Calculated properties

Formula	Space group	System	Method	Remark	Result
NaBa3Ru2O9	P-3m1	neutral C interstitial, 30-atom cell	r2SCAN+SOC	-	density of states N(E) averaged over approximately E<sub>F</sub> ± 0.4 eV 0.488 states/eV per atom
hexagonal Ga3MnY2	P6_3/mmc	-	PBEsol+DMFT	-	largest long-lived d-shell local moment in the paramagnetic state 3.179 μB; largest instantaneous d-shell magnetic moment 3.422 μB
B19′ PdTi	-	-	DFT-r2SCAN	-	density of states N(E) averaged over approximately E<sub>F</sub> ± 0.2 eV 1.000 states/eV per atom; avg. Fermi velocity v<sub>F</sub> 3.051 10⁵ m/s
LiLuTe2	R-3m	-	DFT-HSE06	-	calculated energy gap 1.70 eV
monoclinic Pt<sub>4</sub>La<sub>3</sub>Ge<sub>2</sub>(110) surface	C2/m, #12	8.0 Å thick	DFT-PBEsol	-	density of states N(E) averaged over approximately E<sub>F</sub> ± 0.2 eV 0.671 states/eV per atom
monoclinic TiInTlF<sub>6</sub>(010) surface	Cm, #8	12.1 Å thick	DFT-r2SCAN	-	mean nearest-neighbor separation 2.028 Å; slab thickness between the outermost nuclei 11.69 Å; smallest interatomic separation 1.808 Å
tetragonal AuCo<sub>2</sub>S<sub>4</sub>	I4<sub>1</sub>/amd, #141	copper on the cobalt site, substitution level 1/8	DFT-PBEsol	-	unit-cell parameter a 6.798 Å; cell parameter along the c axis 9.586 Å; average nearest-neighbor distance at the 6-coordinate dopant site 2.344 Å; volume change per atom 1.392 %
Pd7InSb2	I4/mmm	neutral Pd vacancy (8-fold site), 30-atom cell	DFT-PBEsol	-	density of states N(E) averaged over approximately E<sub>F</sub> ± 0.4 eV 0.364 states/eV per atom
orthorhombic PbSbO<sub>2</sub>I(100) surface	Cmcm, #63	8.6 Å thick	BEEF-vdW	doubtful: it includes the strain energy of another functional's geometry	surface energy per unit area 0.49 J m-2
triclinic Sn<sub>2</sub>Pb<sub>8</sub>S<sub>5</sub>Se<sub>5</sub>	P-1, #2	antimony on the tin site, substitution level 1/4	optB86b-vdW	doubtful: it includes the strain energy of another functional's geometry	substitution energy E<sub>sub</sub> 0.96 eV
trigonal Cu<sub>2</sub>YLaSi<sub>2</sub>	P-3m1, #164	-	PET-OMat-S (machine-learned potential)	-	G<sub>H</sub> 52.59 GPa; Hill Young's modulus E<sub>H</sub> 131.4 GPa; elastic modulus C<sub>11</sub> 180.3 GPa; elastic modulus C<sub>12</sub> 52.89 GPa; elastic modulus C<sub>13</sub> 59.78 GPa; elastic modulus C<sub>33</sub> 104.4 GPa
tetragonal CuAg<sub>4</sub>(101) surface	I4/m, #87	10.0 Å thick	DFT (LDA)	-	electron work function 4.45 eV
monoclinic RhAs<sub>2</sub>(001) surface	P2<sub>1</sub>/c, #14	5.6 Å thick	MS2	doubtful: it includes the strain energy of another functional's geometry	surface energy per unit area 1.21 J m-2
monoclinic In<sub>6</sub>Pd<sub>5</sub>	C2/m, #12	neutral indium vacancy (12-fold site), supercell size: 33 atoms	DFT-PBEsol	-	density of states N(E) averaged over approximately E<sub>F</sub> ± 0.4 eV 0.379 states/eV per atom
SnSbO2Cl	Cmcm	-	DFT-PBEsol	-	m<sub>e</sub>* 0.30 mₑ
tetragonal GaIr<sub>2</sub>Nb<sub>2</sub>Sb	I-42d, #122	-	MACE-MPA-0+D3(BJ) (machine-learned potential)	-	formation enthalpy -0.41 eV atom⁻¹
hexagonal AgAu<sub>6</sub>Mg	P-6m2, #187	-	DFT-r2SCAN	-	unit-cell parameter a 5.793 Å; cell parameter along the c axis 4.785 Å
B11 AgTi	-	bismuth on the titanium site, substitution level 1/16	DFT-r2SCAN	-	density of states N(E) averaged over approximately E<sub>F</sub> ± 0.4 eV 0.574 states/eV per atom
monoclinic CoY<sub>3</sub>Te(010) surface	P2<sub>1</sub>/m, #11	5.8 Å thick	vdW-DF-cx	doubtful: it includes the strain energy of another functional's geometry	surface energy per unit area 1.32 J m-2
orthorhombic CuGeO3	Pmma	Pb substituting for Ge, 1 in 8	optB86b-vdW	not the ground state	total magnetic moment per cell 4 μB; maximum atom-resolved spin moment 0.556 μB
YbCdSn	P-62m	(10-10) surface, 19.4 Å film	DFT-PBEsol	doubtful	density of states N(E) averaged over approximately E<sub>F</sub> ± 0.2 eV 2.618 states/eV per atom
trigonal TaWVC<sub>3</sub>(11-20) surface	P3m1, #156	7.6 Å thick	DFT-PBEsol	-	density of states N(E) averaged over approximately E<sub>F</sub> ± 0.2 eV 0.541 states/eV per atom
monoclinic Sn<sub>3</sub>Pb<sub>4</sub>Se<sub>2</sub>Te<sub>5</sub>	Cm, #8	indium on the lead site (site 4 of 4), substitution level 1/12	DFT-PBEsol	-	substitution energy E<sub>sub</sub> 0.44 eV
Ti2MoWAg6Al6	Fmmm	-	DFT-HSE06	doubtful: it includes the strain energy of another functional's geometry	formation enthalpy 0.22 eV atom⁻¹
rhombohedral TiTa<sub>4</sub>C<sub>5</sub>	R-3m, #166	vanadium on the tantalum site (site 2 of 2), substitution level 1/16	DFT-HSE06	-	substitution energy E<sub>sub</sub> 0.59 eV
Ta3NbS10	P1	-	PET-OMAD-S (machine-learned potential)	-	G<sub>H</sub> 30.31 GPa; Hill Young's modulus E<sub>H</sub> 73.84 GPa; largest normal-mode wavenumber at the simulation cell's Brillouin-zone center 443.5 cm^-1; ΔE<sub>mix</sub> vs. C2/c Ta<sub>2</sub>S<sub>5</sub> and C2/c Nb<sub>2</sub>S<sub>5</sub> -0.446 meV per atom; ν (Hill average) 0.218; polycrystalline longitudinal sound velocity 3.888 km/s
Sr3ZnTaNbO9	P3m1	-	SCAN+rVV10	doubtful: it includes the strain energy of another functional's geometry	formation enthalpy -3.14 eV atom⁻¹
orthorhombic ZnPd<sub>14</sub>As	Amm2, #38	neutral zinc on the palladium site (site 2 of 7), 32-atom cell, μ<sub>i</sub> = μ<sub>i</sub>(pure element)	r2SCAN+rVV10	-	E<sub>form</sub> -1.40 eV
triclinic SnZrSSe<sub>3</sub>	P1, #1	-	rVV10	-	density of states N(E) averaged over approximately E<sub>F</sub> ± 0.4 eV 0.328 states/eV per atom
tetragonal Ni<sub>2</sub>Fe(101) surface	I4<sub>1</sub>/amd, #141	10.3 Å thick	DFT-r2SCAN	-	magnetic moment per atom 1.50 μ_B/atom
orthorhombic Al<sub>3</sub>Cu<sub>7</sub>Ag<sub>2</sub>(010) surface	Imm2, #44	11.1 Å thick	r2SCAN+D3(BJ)-ATM	-	surface energy per unit area 2.05 J m-2
orthorhombic GaAu<sub>2</sub>Mn	Pmmm, #47	neutral gallium on the manganese site, supercell size: 32 atoms	r2SCAN+rVV10	-	density of states N(E) averaged over approximately E<sub>F</sub> ± 0.4 eV 0.362 states/eV per atom; spin polarisation in the vicinity of the Fermi level -3.96 %; total magnetic moment per cell 4.046 μB; maximum atom-resolved spin moment 4.232 μB